Computed values

Mo2TaWN2 [P4mm] by r2SCAN+SOC -> volume 12.1 Å³ per atom
SrMgGe [P6̄m2, #187] by PET-OMat-S (machine-learned potential) -> elastic tensor component C44 17.12 GPa, Hill-averaged Poisson ratio 0.262, longitudinal sound velocity v_l (polycrystalline) 3.947 km s⁻¹, transverse acoustic velocity v_T in polycrystalline form 2.240 km s⁻¹, Θ_D (elastic) 242.7 K
Mg2Si [Fm-3m], -0.75% uniaxial strain along [110] by PBEsol on HSE06 bands+SOC (remark: doubtful) -> μ_p (⊥ stress, avg., 300 K) 121.8 cm² V⁻¹ s⁻¹ [expt.: unstrained Mg2Si (antifluorite, Fm-3m): hole mobility = 70 cm²/(V s) (298 K)]
lithium bromide [Fm3̄m, #225], keeping the LiCl lattice by GW (G0W0@PBEsol) -> computed band gap E_g 7.77 eV [expt.: unstrained LiBr (NaCl structure, Fm-3m): band gap = 7.6 eV]